Computed values

| compound | space group | case | experiment | method | result |
|---|---|---|---|---|---|
| monoclinic V₂Ti₂Si₃Ge | Pm | - | - | r2SCAN | a-axis length 4.906 angstrom; unit-cell edge length b 3.591 angstrom; c-axis lattice parameter 6.873 angstrom; mass density 5.175 g cm⁻³; mean distance to the closest neighbouring atom 2.454 angstrom; conventional unit cell angle β 110.1 deg |
| orthorhombic Ti₂SiGe | Pmmm | - | - | PBEsol | a-axis length 3.628 angstrom; unit-cell edge length b 3.768 angstrom; c-axis lattice parameter 4.345 angstrom; mass density 5.492 g cm⁻³; mean distance to the closest neighbouring atom 2.615 angstrom |
| tetragonal CuHgAs | P4/nmm | under 3 GPa | - | PBE | a-axis length 3.892 angstrom; c-axis lattice parameter 7.254 angstrom; mass density 10.25 g cm⁻³; mean distance to the closest neighbouring atom 2.491 angstrom; min. Hg–1NN distance 2.752 angstrom; d_max from Hg to its first coordination shell 2.860 angstrom |
| CdI2-type FeBr2 | P-3m1 | -1% uniaxial strain along [11-20] | unstrained FeBr2 (CdI2 type, P-3m1): a = 3.74 Å; unstrained FeBr2 (P-3m1): density 4.636 g/cm³ (298 K) | rev-vdW-DF2 | a-axis length 3.672 angstrom; c-axis lattice parameter 6.230 angstrom; mass density 4.955 g cm⁻³; mean distance to the closest neighbouring atom 2.596 angstrom; min. Fe–1NN distance 2.596 angstrom; d_max from Fe to its first coordination shell 2.606 angstrom |